Calculated properties

According to r2SCAN+rVV10, Sc2SeBr2 (R-3m) has a V/N of 24 Å³ per atom.